Calculations on a free-standing (111) film of 5 cation layers cut from polar orthorhombic (Pca21) Hf0.5Zr0.5O2 (polar axis c, Hf and Zr in alternate planes, at +3% biaxial strain, with 1 × (OH⁻ added on the positive face and H⁺ added on the negative face) per 48 Å² cell) with r2SCAN+rVV10 (remark: not checked against measurements; sensitive to the arrangement of H; the k-mesh can miss a band edge) yield an ionisation energy (polarization's positive face) of 6.95 eV, an ionisation energy (polarization's negative face) of 6.01 eV, an electron affinity (polarization's positive face) of 2.70 eV, an electron affinity (polarization's negative face) of 1.76 eV and a calculated band gap (counting any surface states) of 4.25 eV.
Calculations on an unsupported (101) nanosheet comprising 8 cationic layers of orthorhombic Pca21-ZrO₂ (c as the polar axis, H⁺ adsorbed on the negative surface and O exchanged for N on the positive surface, 1 of each per cell of area 37 Å²) with r2SCAN+rVV10 (remark: not checked against measurements; sensitive to the arrangement of H; the k-mesh can miss a band edge) yield an ionisation energy (polarization's positive face) of 5.87 eV, an ionisation energy (polarization's negative face) of 5.43 eV, an electron affinity (polarization's positive face) of 2.47 eV, an electron affinity (polarization's negative face) of 2.03 eV and a calculated band gap (counting any surface states) of 3.40 eV.